Computed values

Within harmonic transition-state theory on r2SCAN+rVV10//rev-vdW-DF2, the formation of CCHCHC* and an adsorbed hydrogen atom from CHCHCHC* on silicon-terminated C49-type TiSi2(021) (Miller indices for a < c < b) (remark: the same calculation in rev-vdW-DF2 missed its lab check on barriers) is found to have a log10 of the forward rate constant in s⁻¹ (200 °C) of 6.5, a log10 of the forward rate constant in s⁻¹ (300 °C) of 7.7, a log10 of the forward rate constant in s⁻¹ (400 °C) of 8.5 and a log10 of the backward rate constant in s⁻¹ (300 °C, per site at unit coverages) of 4.9. Within RPBE//rev-vdW-DF2, CH2CC adsorbed on the (10-12) facet of TaSi2 with Si as the terminating layer (remark: the same calculation in rev-vdW-DF2 missed its lab check) is found to have a formation energy (against CH4(g) and H2(g)) of 4.59 eV. Within a mean-field microkinetic model on optB88-vdW//rev-vdW-DF2 (worse than guessing on published processes), thermal ALD of Al3Sc on Al/Sc-terminated Al3Sc(111) from Sc(MeCp)3, then AlH3(N(CH3)3) (doses: 10 Pa for 2 s then 100 Pa for 10 s, with 5 s purges) (remark: this model missed its lab check; growth from the precursor alone may be false; the precursor already loosens a ligand as it lands; the model has no sink for the precursor's carbon, so any that stays limits growth; saturation is unsure, as dense layers rebuild the surface; the cycles deposit an excess of the co-reactant's metal, with solid Al4C3 favoured; the co-reactant alone keeps depositing its own metal) is found to have a net Al growth per cycle (100 °C) of 29000 atoms/nm², a net Sc growth per cycle (100 °C) of 0.00 atoms/nm², a net Al growth per cycle (200 °C) of 1.8e+06 atoms/nm² and a net Sc growth per cycle (200 °C) of 0.00 atoms/nm². Ir (iridium) [Fm-3m] (under uniaxial compression along [110], all other stress components relaxed) was studied in RPBE (remark: past the first instability in r2SCAN), where its true compressive stress (at 20% compressive strain) equals 176.9 GPa, its true compressive stress (at 21% compressive strain) equals 198.9 GPa, its true compressive stress (at 22% compressive strain) equals 218.1 GPa, its true compressive stress (at 24% compressive strain) equals 267.4 GPa, its true compressive stress (at 26% compressive strain) equals 328.1 GPa and its true compressive stress (at 28% compressive strain) equals 410.1 GPa. one excess Ru atom in hydrogenated a-SiCN at 21 at.% H (E_F = E_CBM − E_g/2) was studied in HSE06 on r2SCAN geometries (remark: not checked against measurements; the glass is a bond-switching model; the guest binds to a flaw of the glass in some cells), where its most stable charge state equals 0.00 e. An aluminum-site vacancy in α-aluminium oxide [R-3c] (net magnetization 2 μB (q = +1), 3 μB (q = 0), metastable geometry for q = 0) was studied in r2SCAN meta-GGA (remark: the spin is unsure; a lower electronic state was found; one vibration describes it poorly; one charge would lose its carrier to a band; from an extrapolated curve; such values missed their lab check), where its Huang Rhys factor (charge +1, from the geometry of charge 0) equals 23. CGe3Mo5 [P63/mcm] (structure optimized with r2SCAN) was studied in LAK, where its ballistic conductance per area (across the (0001) plane) equals 0.685 ×10¹⁵ S/m², its ballistic conductance per area (across the (10-10) plane) equals 0.340 ×10¹⁵ S/m², its ballistic conductance per area (across the (11-20) plane) equals 0.346 ×10¹⁵ S/m² and its ballistic conductance per area (across the (10-11) plane) equals 0.570 ×10¹⁵ S/m². HfCl4 adsorbed on a full inhibitor layer of butanethiol (bound by BuSH → C4H9S* + ½ H2; 5.9 per nm²), less one molecule per cell, on bare (110) face of molybdenum (simulation cell cross-section 1.54 nm²) was studied in rev-vdW-DF2//r2SCAN+rVV10 (remark: not checked against measurements; it binds more strongly between the inhibitors; the adsorbed precursor has a lower state, perhaps behind a barrier), where its molecular adsorption energy (negative if bound) equals -0.39 eV. TS2 (Si–O bond cleavage, SiO2 model cluster Si(OSiH3)(OH)2-OH, aqueous F⁻ etchant) (3 further explicit waters, etchant at 1 mol/L, associative path; at this point: Si-O breaks and 2 H transfers) was studied in ωB97M-V/SMD//B3LYP-D4, where its Si-O Wiberg bond order (bond to the leaving group) equals 0.28, its intrinsic atomic orbital charge on the central Si equals 1.92 e and its intrinsic atomic orbital charge on the leaving O equals -0.77 e. Within r2SCAN on HSE06 geometries, a substitutional silver atom in c-silicon (charge -2, spin 1/2, about C1 symmetry, nucleus: Si with 4 Si at 2.34 to 2.37 Å, 5.92 Å from the atom with the most spin) (remark: the isotropic part lacks core polarization) is found to have an isotropic ²⁹Si hyperfine coupling a of -17.6 MHz and an axial ²⁹Si hyperfine coupling b (A∥ = a + 2b) of -2.63 MHz. A free-standing 0.85 nm diameter [111] nanowire of NiAl (nickel monoaluminide) [Pm-3m] (24 atoms per unit cell, composition Al12Ni12) was studied in r2SCAN meta-GGA, where its mean change in bond length on relaxing from the ideal cut equals -1.6 % and its largest distance between nuclei across the wire equals 6.9 Å. In vacancy with added H near the amorphous Al2O3/amorphous In3GaZn2O8 interface (at a depth of 2.3 Å in amorphous In3GaZn2O8 from interface 1) was studied in HISS (remark: one site in one model; shallow levels aren't counted; the passivant doesn't stay bonded at the defect; the defect moves or rebonds away from this site; includes a wider rearrangement of the stack; its depth differs with its charge), where its stable charge with the Fermi level at the VBM of amorphous In3GaZn2O8 equals 3 e and its stable charge with the Fermi level at the CBM of amorphous In3GaZn2O8 equals -2 e. The band of the scissor of OH2 bonded to Zn (4 modes per cell) on OH-covered wurtzite ZnO(10-10) with 3.0 terminal OH nm⁻², 3.0 bridging OH nm⁻² and 3.0 H2O nm⁻² (supercell cross-section 1.3 nm²) was studied in r2SCAN+rVV10 (remark: such values missed their lab check in r2SCAN+rVV10), where its harmonic wavenumber of the band's lowest mode equals 1689 cm-1 and its harmonic wavenumber of the band's highest mode equals 1693 cm-1. gallium-doped Al0.75Sc0.25N, rocksalt phase, doping level 16.7% of cation sites (no applied stress, one SQS realization with cell contents Al28Sc12Ga8N48) was studied in r2SCAN meta-GGA, where its lattice constant a equals 4.203 Å. Within rev-vdW-DF2//r2SCAN+rVV10, the reaction O-H* + Hf(NMe2)4 → O-Hf(NMe2)3* + HNMe2 (Hf(NMe2)4 = tetrakis(dimethylamido)hafnium) at a full inhibitor layer of 1,2,4-triazole (bound by triazole + OH* → C2H2N3* + H2O; 4.2 per nm²) on amorphous HfO2 surface with an OH density of 6.7 nm⁻² (simulation cell cross-section 1.19 nm²) (remark: not checked against measurements; one patch of a glass that a learned potential made) is found to have a transition-state energy (relative to the separated reactants) of 0.13 eV, an activation barrier (from the adsorbed state) of 1.25 eV and a shift of the transition-state energy by the inhibitor (inhibited less uninhibited surface, each at its best site) of 1.80 eV. Within vdW-DF2, HCOOH adsorbed on bare Cu(111) (coverage 1.14 per nm², intact) (remark: the same calculation in r2SCAN+rVV10 missed its lab check) is found to have an adsorption energy (negative if bound) of -0.30 eV.